hydroxylated monoclinic HfO<sub>2</sub>(-111) surface (2.3 terminal OH/nm², 2.3 bridging OH/nm²), C atom (in C8H13HfO; bonded to H, 2 C and Hf; one of 4 alike) of the adsorbed product of the step O-H* + Hf(MeCp)2Me(OMe) → O-Hf(MeCp)Me(OMe)* + MeCpH, surface coverage 0.76 nm⁻² by HSE06 ΔSCF on r2SCAN+rVV10 geometries (remark: its lab check passed, but had no case like this; the product may have lower forms) -> core-level C 1s binding energy (from the vacuum level of the adsorbate-free surface, calibrated to one measured line) 289.66 eV
perovskite SrSnO3, (110) film at -2% biaxial strain, space group Pnma by r2SCAN+rVV10 (remark: not checked against measurements) -> strain energy relative to the stress-free cell 51.9 meV per formula unit, mean in-plane stress (positive if tensile) -6.6 GPa
α-cristobalite SiO2(101) with 4.9 single silanols per nm², loss peak (mostly the O-H stretch of weakly hydrogen-bonded OH bonded to Si) in the infrared difference spectrum (after less before, reacting groups only, field normal to the surface, 20 cm-1 line width) of the step O-H* + MoOCl4 → O-MoOCl3* + HCl, 1.6 nm² cell by r2SCAN+rVV10 (remark: not checked against measurements; the product may have lower forms) -> infrared intensity lost (per cell, as that of one line of the same height) 68 km/mol
an adlayer of NiCp on Ni(111), 1.32 nm² cell by rev-vdW-DF2 (remark: lies above a mixture of thinner and denser layers in rev-vdW-DF2) -> work function (2.3 per nm²) 3.96 eV, mean Bader charge per adsorbate (2.3 per nm²) -0.13 e
amorphous InGaZnO4 with 6.9 OH per nm², Si atom (in H8NSi3; bonded to 3 H and N; one of 2 alike) of reacted trisilylamine (split into H8NSi3 (on O) and H (on Ga)), coverage 0.86 per nm² by HSE06 ΔSCF on r2SCAN+rVV10 geometries (remark: not checked against measurements; one small patch, and a learned potential made the glass; the surface is metastable, as it has a lower form; other products may be lower) -> core-level Si 2p3/2 binding-energy shift (relative to Si bonded to 3 H and N in gaseous SiH3(NSi2H6)) -1.18 eV
aqueous [In(NO3)(H2O)5]²⁺, octahedral, singlet, ligand bound by 1 O; ligand, in any protonation state: nitrate by ωB97M-V/SMD//B3LYP-D4 with no outer waters -> intrinsic atomic orbital charge on In 1.73 e, intrinsic atomic orbital charge on the NO3 ligand -0.70 e, mean intrinsic atomic orbital charge per water ligand 0.19 e, intrinsic atomic orbital charge on the most positive H 0.451 e
[Hf(C<sub>3</sub>H<sub>2</sub>O<sub>4</sub>)(H<sub>2</sub>O)<sub>6</sub>]2+ cation in aqueous media, square antiprismatic, singlet, ligand bound by 2 carboxyl O; ligand, in any protonation state: malonate by B3LYP-D4/C-PCM with no outer waters -> shortest bond length from Hf to the ligand's carboxyl O 2.076 Å, longest bond length from Hf to the ligand's carboxyl O 2.092 Å, shortest bond length from Hf to water 2.239 Å, longest bond length from Hf to water 2.303 Å
BH(ads) on Mo(111), slab area 1.2 × 10⁻¹⁴ cm² per cell by optB88-vdW//rev-vdW-DF2 -> mean formation energy per adsorbate (0.8 per nm², against BH3(g) and H2(g)) -1.62 eV, mean formation energy per adsorbate (5.8 per nm², against BH3(g) and H2(g)) -2.08 eV, mean formation energy per adsorbate (8.3 per nm², against BH3(g) and H2(g)) -2.04 eV, mean formation energy per adsorbate (11.6 per nm², against BH3(g) and H2(g)) -1.98 eV, mean formation energy per adsorbate (14.1 per nm², against BH3(g) and H2(g)) -1.81 eV, mean formation energy per adsorbate (17.5 per nm², against BH3(g) and H2(g)) -1.70 eV
amorphous multicomponent oxide with In, Ga and Zn cations in a mole ratio of 3:1:2, In atom (neighbours O at 2.05, 2.09, 2.09 and 2.11 Å; nearest metal Zn at 3.14 Å; 2.36 Å from the defect) at an O vacancy (charge +2; the missing O was bonded to 2 In and 2 Zn; nearest metals Zn at 2.1 Å, In at 2.4 Å, In at 2.5 Å, Zn at 2.5 Å and In at 3.2 Å) by HSE06 ΔSCF on r2SCAN geometries (remark: not checked against measurements; a learned potential made the glass; without the cell's charged background, about 0.2 eV higher per unit of positive charge) -> core-level In 3d binding-energy shift (relative to its element's mean in the defect-free film) 0.62 eV
N_O in a-Ga<sub>2</sub>O<sub>3</sub>, at the oxygen site whose three bonds to gallium measured 1.83, 1.91 and 1.92 Å before defect formation by HISS (remark: a learned potential made the glass; not checked against measurements, and a related check on crystals missed; a single hole may be bound too weakly; one site in one model) -> transition level below conduction band (+1/0) 2.80 eV, transition level below conduction band (0/-1) 1.84 eV, transition level above valence band (+1/0) 1.68 eV, transition level above valence band (0/-1) 2.64 eV
one Hf atom on free-standing monolayer 1H-MoSe2 with one Mo vacancy by rev-vdW-DF2 on r2SCAN+rVV10 geometries (remark: the same calculation in r2SCAN+rVV10 missed its lab check) -> binding energy (at its deepest site, against the free atom, positive if bound) 12.66 eV, energy relative to the free atom (at the transition state for passing through) -6.23 eV, energy relative to an adatom on the pristine sheet (at its deepest site) -10.55 eV, energy relative to an adatom on the pristine sheet (at the transition state for passing through) -4.13 eV
aqueous cleavage of the B-N bond of B(OH)2-NHBH2 (a cluster model of boron nitride) by acid hydrolysis with H3O⁺, 3 additional explicit water molecules, 1 M etchant, associative mechanism by PBE0-D3(BJ)/SMD//B3LYP-D4 (remark: this method missed its lab check; the change with temperature is unreliable; probably too high, as the hydronium must stay beside the bond) -> log10 of the Eyring rate per bond in s⁻¹ (80 °C, 1 mol/L of etchant) -3.4, log10 of the Eyring rate per bond in s⁻¹ (160 °C, 1 mol/L of etchant) -2.2
CrB-type PtHf, at the r2SCAN equilibrium geometry, lattice constants ordered a < c < b by PBEsol + Boltzmann transport with a constant mean free path (remark: not checked against measurements; the lattice has imaginary phonons at 295 K in one or more functionals) -> transverse orbital magnetoresistance Δρ/ρ (averaged over three axes, with field times mean free path at 100 T nm) 1.4 %, transverse orbital magnetoresistance Δρ/ρ (averaged over three axes, with field times mean free path at 1000 T nm) 38 %, longitudinal orbital magnetoresistance Δρ/ρ (averaged over three axes, with field times mean free path at 100 T nm) 0.68 %, longitudinal orbital magnetoresistance Δρ/ρ (averaged over three axes, with field times mean free path at 1000 T nm) 15 %
an isolated pair of neutral S and Sb atoms, lowest electronic state found, head-on collision, by centre-of-mass energy by scalar-relativistic Hartree-Fock (remark: not checked against measurements) -> distance of closest approach (at 1000 eV) 0.578 Å, distance of closest approach (at 3000 eV) 0.3887 Å
Li interstitial in amorphous SiOCN with an H content of 11%, charge state 0, averaged over the lowest-energy site in each cell by PBEsol on r2SCAN geometries (remark: not checked against measurements; the glass is a bond-switching model; charge or spin leaves the guest in some cells) -> solution energy (against bulk Li) 0.05 eV, solution energy (against a free Li atom) -1.62 eV
amorphous TiO<sub>2</sub> with 4.1 OH/nm², reaction O-H* + Hf(OtBu)4 → O-Hf(OtBu)3* + tBuOH (Hf(OtBu)4 = tetrakis(tert-butoxo)hafnium), 1.46 nm² surface unit cell, gas-phase pressure of 10 Pa by transition-state theory on optB88-vdW//r2SCAN+rVV10 (remark: not checked against measurements; an upper limit; one patch of a glass that a learned potential made; the path is probably at a poor site) -> Arrhenius activation energy of desorption of the gaseous product (250 °C) 0.82 eV, log10 of the rate constant of desorption of the gaseous product in s⁻¹ (250 °C) 10.7